Calculated properties

Calculations on Nb₃Se₂Te₄ [P3m1, trigonal] with r2SCAN+rVV10 yield an ωp of 1.25 eV, a Fermi velocity vF (rms) of 1.96 ×10⁵ m/s, a figure of merit ρ0λ of 70.3 ×10⁻¹⁶ Ω m², a minimum unscreened plasma frequency of 0.09 eV, a highest plasma frequency ωp in any direction of 1.54 eV and a product of bulk resistivity and mean free path (ρ0λ) along the optimal axis of 46.9 ×10⁻¹⁶ Ω m². Calculations on F₇Rb₂Te [C2/c, monoclinic] with HSE06 yield a computed VBM–CBM gap of 1.58 eV. Calculations on BaNiRhZn [R3m, rhombohedral] with r2SCAN yield an asymmetry parameter η of the Rh EFG tensor of 0.00, a principal component of the electric field gradient at the zinc site of 9.97 ×10²¹ V/m², an asymmetry parameter η of the Zn EFG tensor of 0.00, a size of the Zn NMR quadrupolar coupling CQ of 29.4 MHz and a position of the highest-frequency peak in the zinc NQR spectrum of 8.83 MHz. With r2SCAN, we obtain for Cu₂SiZr [Cmcm, orthorhombic] a Re(ε) at 633 nm of 2.6 and an Im(ε) at 633 nm of 23.